First-principles data

[r²SCAN+rVV10 with HSE06 band edges] Fm-3m CsF(110)/Pm-3m CsAu(110), fit 2: valence band step from CsAu to CsF = -4.06 eV, conduction band step from CsAu to CsF = 2.21 eV
[r²SCAN+rVV10 with HSE06 band edges] Pnma BaI2(001) on P6322 BaAl2O4(10-10), fit 2: valence band step from BaAl2O4 to BaI2 = 1.72 eV, conduction band step from BaAl2O4 to BaI2 = -0.0213 eV
[r²SCAN+rVV10 with HSE06 band edges] C2/m As2Te3(001) on R-3m Ba2PCl(01-12), fit 2: valence band step from Ba2PCl to As2Te3 = -0.105 eV, conduction band step from Ba2PCl to As2Te3 = -1.26 eV
[r²SCAN+rVV10 with HSE06 band edges] Fd-3m ZnGa2O4(110)/F-43m InP(110): valence band step from InP to ZnGa2O4 = -2.44 eV, conduction band step from InP to ZnGa2O4 = 0.602 eV
[r²SCAN+rVV10 with HSE06 band edges] Cmc2_1 Zn2PN3(100)/Pna2_1 ZnSiN2(010): valence band step from ZnSiN2 to Zn2PN3 = -0.157 eV, conduction band step from ZnSiN2 to Zn2PN3 = -0.824 eV
[r²SCAN+rVV10 with HSE06 band edges] Pnma GeSe(001) on I-42d CuGaSe2(110): valence band step from CuGaSe2 to GeSe = 0.156 eV, conduction band step from CuGaSe2 to GeSe = 0.124 eV
[r²SCAN+rVV10 with HSE06 band edges] Cmc2_1 Ca3Ti2O7(110)/Pmc2_1 InGaN2(010) [wurtzite (10-10)]: valence band step from InGaN2 to Ca3Ti2O7 = -1.78 eV, conduction band step from InGaN2 to Ca3Ti2O7 = 0.655 eV
[r²SCAN+rVV10 with HSE06 band edges] P3_121 AlAsO4(0001)/P-3m1 SnS2(0001): valence band step from SnS2 to AlAsO4 = -1.22 eV, conduction band step from SnS2 to AlAsO4 = 2.72 eV
[r²SCAN+rVV10 with HSE06 band edges] F-43m GaAs(110)/R-3m AgInO2(01-12): valence band step from AgInO2 to GaAs = 1.60 eV, conduction band step from AgInO2 to GaAs = 1.29 eV
[r²SCAN+rVV10 with HSE06 band edges] Ia-3 Mg3P2(100)/P6_3/mmc WSe2(0001): valence band step from WSe2 to Mg3P2 = 0.558 eV, conduction band step from WSe2 to Mg3P2 = 1.37 eV
[r²SCAN+rVV10 with HSE06 band edges] Fm-3m BaO(100)/Fm-3m BaF2(111): valence band step from BaF2 to BaO = 4.69 eV, conduction band step from BaF2 to BaO = -0.922 eV
[r²SCAN+rVV10 with HSE06 band edges] F-43m GaN(100) on Fm-3m BaO(100): valence band step from BaO to GaN = 0.431 eV, conduction band step from BaO to GaN = 0.208 eV
[r²SCAN+rVV10 with HSE06 band edges] I4/mcm KN3(100)/P-31m InSiTe3(0001): valence band step from InSiTe3 to KN3 = -0.909 eV, conduction band step from InSiTe3 to KN3 = 3.74 eV
[r²SCAN+rVV10 with HSE06 band edges] P-3m1 HfS2(0001) on R3m InSe(0001), fit 2: valence band step from InSe to HfS2 = -0.991 eV, conduction band step from InSe to HfS2 = -0.269 eV
[r²SCAN+rVV10 with HSE06 band edges] I-42d CdSnAs2(110)/Fm-3m Rb2SnCl6(100): valence band step from Rb2SnCl6 to CdSnAs2 = 2.06 eV, conduction band step from Rb2SnCl6 to CdSnAs2 = -1.52 eV
[r²SCAN+rVV10 with HSE06 band edges] Cmcm BaPdS2(010)/P6_3/mmc MoSe2(0001): valence band step from MoSe2 to BaPdS2 = 0.508 eV, conduction band step from MoSe2 to BaPdS2 = 0.309 eV
[r²SCAN+rVV10 with HSE06 band edges] Fm-3m LiF(100)/Fm-3m Ba2MgWO6(100): valence band step from Ba2MgWO6 to LiF = -2.45 eV, conduction band step from Ba2MgWO6 to LiF = 5.11 eV
[r²SCAN+rVV10 with HSE06 band edges] Fm-3m BaTe(100)/P2_1/c La2SiO5(10-1): valence band step from La2SiO5 to BaTe = 2.66 eV, conduction band step from La2SiO5 to BaTe = -1.54 eV
[r²SCAN+rVV10 with HSE06 band edges] Fm-3m PbSe(110)/P2/c InTaO4(110): valence band step from InTaO4 to PbSe = 3.34 eV, conduction band step from InTaO4 to PbSe = -1.71 eV
[r²SCAN+rVV10 with HSE06 band edges] P6_3/mmc K3Sb(0001)/F-43m BeS(111)B: valence band step from BeS to K3Sb = 2.17 eV, conduction band step from BeS to K3Sb = -1.04 eV
[r²SCAN+rVV10 with HSE06 band edges] I-4 ZnIn2Se4(100)/Pm-3m SrZrO3(100): valence band step from SrZrO3 to ZnIn2Se4 = -0.760 eV, conduction band step from SrZrO3 to ZnIn2Se4 = -3.79 eV
[r²SCAN+rVV10 with HSE06 band edges] C2/c PrNbO4(010)/Fd-3m C(111) (remark: 4f levels left out): valence band step from C to PrNbO4 = -2.65 eV, conduction band step from C to PrNbO4 = -2.72 eV
[r²SCAN+rVV10 with HSE06 band edges] Pa-3 MgTe2(100)/R-3c Al2O3(01-12): valence band step from Al2O3 to MgTe2 = 4.02 eV, conduction band step from Al2O3 to MgTe2 = -2.43 eV
[r²SCAN+rVV10 with HSE06 band edges] R-3m Ba3As2O8(01-12)/P2_1/c TaON(111): valence band step from TaON to Ba3As2O8 = -1.51 eV, conduction band step from TaON to Ba3As2O8 = 1.68 eV